DFT-LDA run on wurtzite GaN with Y on 8.33% of the cation sites, (0001) film at -1% biaxial strain, one quasi-random Ga44Y4N48 cell (remark: not checked against measurements) finished: ε11^S (static, ⊥ c) = 10.08, static dielectric constant along c at fixed strain = 11.52
transition-state theory on r2SCAN+rVV10 (no better than guessing on published processes) run on bare Si(100), with buckled dimers (p(2×2)) versus dried amorphous SiO2, with strained, exposed Si and 1.4 free OH per nm², initial uptake of AsH3 with no inhibitor, precursor pressure at the surface 10 Pa (remark: this method missed its lab check on sticking probabilities; first steps on ideal surfaces, not a film's selectivity; one patch of a glass that a learned potential made; the slab has a lower form; this approach missed its lab check on selectivity) finished: log10 of the uptake rate on bare Si over that on dried SiO2 (400 °C) = 8.3, log10 of the uptake rate on bare Si over that on dried SiO2 (500 °C) = 7.4
HISS + transition-state theory with r2SCAN prefactors run on oxygen vacancy (V_O) in amorphous indium gallium zinc oxide with In:Ga:Zn = 2:1:1, simulation cell of 171 atoms, sample ID 7 (remark: a learned potential made the glass; not checked against measurements; the highest saddle's energy is only estimated; corrected for the glass's own relaxation) finished: Arrhenius Ea of defect diffusivity D, charge +2, 100–400 °C = 1.34 eV, log₁₀(D₀ / cm² s⁻¹) for charge state +2, 100–400 °C = -1.6
rev-vdW-DF2 run on SiClOCH(CH2N(CH3)2)(CH3) adsorbed on Ni/Si-terminated NiSi(010) (axes b < a < c) (remark: some starts fell apart, so it may be short-lived) finished: minimum adsorbate–surface N–Si distance = 2.13 Å, shortest Si_ads–Si_surf distance = 2.33 Å, max. C-C bond length (adsorbate) = 1.54 Å, longest carbon-nitrogen bond length in the adsorbate = 1.51 Å, C-O bond length of the adsorbed species = 1.44 Å, O-Si bond length of the adsorbed species = 1.67 Å
a collision-limit estimate on CCSD(T)//PBE0-D3(BJ) run on the gas-phase reaction BMe2(NEtMe) → BMe(NEtMe) + Me (remark: not checked against measurements) finished: maximum possible log10 k∞ at 200 °C, k∞ in s⁻¹ = -27.7, maximum possible log10 k∞ at 300 °C, k∞ in s⁻¹ = -19.6, maximum possible log10 k∞ at 400 °C, k∞ in s⁻¹ = -13.8
r2SCAN on HSE06 geometries run on 4H-silicon carbide (P6₃mc, #186), V_Si–N_C complex, 4H polytype, charge 0, spin 3/2, on the hexagonal site of C and the quasi-cubic site of Si, about Cs symmetry, nucleus: C with 3 Si at 1.84 Å, with the most spin, mean of 3 alike (remark: a state with opposed spins is lower; not HSE06's ground state; in a test radical the isotropic part was over 25% off the all-electron value) finished: isotropic ¹³C hyperfine coupling constant = 52.4 MHz, dipolar part of the ¹³C hyperfine interaction, (A∥ − A_iso)/2 = 21.5 MHz
ωB97M-V/SMD//B3LYP-D4 with no outer waters run on [Ni(CH₅N)(H₂O)₅]2+ cation in aqueous media, octahedral, triplet, ligand bound by 1 amine N; ligand, in any protonation state: methylamine finished: E(HOMO) = -10.155 eV, LUMO eigenvalue (state may have diffuse character) = 0.430 eV, Gibbs energy of solvation in a continuum solvent = -880.6 kJ/mol, magnitude of the dipole moment with the center of mass as origin = 2.52 D
HSE06 ΔSCF run on HfO2/SiO2 on Si(001) (model 2), O atom (bonded to 2 Si at 1.64 to 1.65 Å with an angle of 149°; 1.7 Å from the defect's centre; at the Si/SiO2 interface at the channel's upper face) at a Si dangling bond (backed by two Si and one O) (charge 0; spin moment 1 μB; 0.6 Å into the Si from the Si/SiO2 interface at the channel's upper face) in a stack (remark: atoms' shifts narrowly missed their lab check; one small model of the interface; the mean of any spin-split line) finished: ΔBE (O 1s, same atom, with defect minus without) = -0.09 eV
PBE0-D3(BJ)//ωB97M-V run on gas-phase reaction Zr(OMe)3(OEt) → ZrH(OMe)3 + MeCHO (remark: not checked against measurements; the saddle lies below the separated products) finished: single-step barrier height in enthalpy at 298 K = 204.8 kJ/mol
rev-vdW-DF2 run on Ir(211) with adsorbed BHF (remark: some starts fell apart, so it may be short-lived) finished: net adsorbate charge (Bader partitioning of the electron density) = 0.06 e, ΔΦ_ads at an area of 1.09 nm² per adsorbate = 0.35 eV, largest harmonic frequency of the adsorbed species = 2418 cm-1
HSE06-D3(BJ)//r2SCAN+rVV10 run on (0001)-oriented α-quartz (SiO₂) with surface fluorine at an areal density of 9.7 atoms/nm², etch step (*O)2SiF2 + FNO(g) → (*O)SiF3 + *ONO (FNO breaking the Si-O back bond), 1.44 nm² surface cell (remark: one edge is a state of the slab's back) finished: calculated initial thin-slab band gap including surface states = 7.75 eV, pre-reaction highest occupied energy level of the slab with respect to vacuum = -10.33 eV, energy of the lowest unoccupied state of the initial slab, referenced to vacuum = -2.58 eV, calculated bandgap of the thin slab with surface states in the adsorbed-product configuration = 4.93 eV
B3LYP-D4/C-PCM run on IM2 along the aqueous-phase pathway for Si–N bond breaking by the HF₂⁻ anion in the Si(NH₂)F₂-NHSiH₃ cluster model of silicon nitride, 3 further explicit waters, etchant at 1 mol/L, associative path; at this point: adduct finished: length of the Si–N bond to the leaving group = 1.969 Å
B2GP-PLYP-D3(BJ)//ωB97X-D3(BJ) run on the gas-phase dissociative electron attachment e⁻ + MeSH → CH2SH + H⁻, parent molecule: methanethiol (remark: not checked against measurements) finished: thermodynamic threshold (T = 0 K) = 3.43 eV
r2SCAN+rVV10//rev-vdW-DF2 run on SiH3N(C(CH3)(NCH(CH3)2))(CH(CH3)2) adsorbed on Co(0001) (remark: the same calculation in rev-vdW-DF2 missed its lab check on binding energies; some starts fell apart, so it may be short-lived) finished: harmonic Gibbs free energy of adsorption at 10 Pa and 200 °C = 0.63 eV, harmonic Gibbs free energy of adsorption at 10 Pa and 300 °C = 0.91 eV, harmonic Gibbs free energy of adsorption at 10 Pa and 400 °C = 1.18 eV
CCSD(T)//ωB97X-D3(BJ) run on gas-phase dissociative electron attachment e⁻ + AlH2Me → AlHMe + H⁻ (remark: not checked against measurements) finished: thermodynamic threshold (T = 0 K) = 2.90 eV
r2SCAN+rVV10 run on isolated Pt atom on suspended defect-free graphene, strained 2% biaxially in tension, at the transition state for crossing the sheet finished: distance from the sheet's mid-plane = 0.53 Å, Bader partial charge of platinum = 0.49 e, m_Hirshfeld(Pt) = 0.46 Bohr magnetons, N↑ − N↓ = 2 Bohr magnetons, shortest Pt–C distance d_min = 1.96 Å, deformation energy of the sheet = 13.54 eV
GGA-PBEsol run on wurtzite AlN with Hf on 6.25% of the cation sites and compensating vacancies on 2.08% of the cation sites, stress-free, one quasi-random Al44Hf3N48 cell, single domain (remark: not checked against measurements) finished: stiffness matrix element C11 = 343 GPa, stiffness matrix element C12 = 135 GPa, stiffness matrix element C13 = 109 GPa, stiffness matrix element C33 = 298 GPa, stiffness matrix element C44 = 101 GPa
r2SCAN+rVV10 run on tetragonal (P42/nmc) ZrO₂ co-doped with 6.25 at.% In and 6.25 at.% Nb (cation basis), no applied stress, one SQS realization with cell contents Zr₂₈In₂Nb₂O₆₄ (remark: not checked against measurements) finished: smallest pseudocubic lattice constant = 5.078 Å, intermediate pseudocubic lattice parameter = 5.083 Å, max(apc, bpc, cpc) = 5.224 Å
ωB97M-V//ωB97X-D3(BJ) run on reaction CrCl₄(g) → CrCl₃(g) + Cl(g) (remark: not checked against measurements) finished: bond dissociation energy at 0 K = 2.26 eV
transition-state theory on r2SCAN-D4//PBE0-D3(BJ) with Lindemann falloff run on gas-phase reaction AlH2I → AlI + H2 (remark: the same calculation in ωB97M-V missed its lab check on main-group rates; the program warned about an electronic state) finished: log10 k(T, p) in s⁻¹ for T = 300 °C, p = 100 Pa, bath gas N₂ = -13.7
PBEsol + Boltzmann transport with a constant mean free path run on Li2Ca2Ta3O10 (I4/mmm), r2SCAN structure (remark: the same calculation in r2SCAN missed its lab check; so anisotropic that a polycrystal's value can lie far from the mean; numerically unsure, as it hardly conducts in one direction) finished: normal Hall coefficient at 295 K (low field along a, negative for n-type conduction) = -30.1 ×10⁻¹⁰ m³/C, weak-field ordinary Hall constant at 295 K for a c-axis field (positive if hole-like) = -13.3 ×10⁻¹⁰ m³/C, directional mean of the ordinary Hall coefficient for ωcτ ≪ 1 at 295 K (RH < 0 for electrons) = -24.5 ×10⁻¹⁰ m³/C
r2SCAN meta-GGA run on ZrO2 (Pca21), Cu on Zr's site (remark: the spin is unsure) finished: unpaired-electron count n_unp at a net charge of +4 = 1, unpaired-electron count n_unp at a net charge of +3 = 0.0, unpaired-electron count n_unp at a net charge of +1 = 2, unpaired-electron count n_unp at a net charge of -1 = 2, unpaired-electron count n_unp at a net charge of -2 = 1, unpaired-electron count n_unp at a net charge of -3 = 0.0
CCSD(T)//PBE0-D3(BJ) run on the gas-phase reaction Ta(CF3)Cl4 → TaCl4 + CF3 finished: bond dissociation enthalpy (BDE) at 298 K = 203.2 kJ/mol
r2SCAN+rVV10 run on hydroxylated α-Al₂O₃(0001) with 15.3 bridging OH/nm², after substitution of 15.3 OH/nm² by F, 1.37 nm² surface cell (remark: from a provisional projection) finished: avg. ICOHP (Al–O back bonds, intact), before modification, surface Al binding 3 added F = -4.60 eV, mean ICOHP of the intact Al–O back bonds after modification, for surface Al bonded to 3 added F = -4.57 eV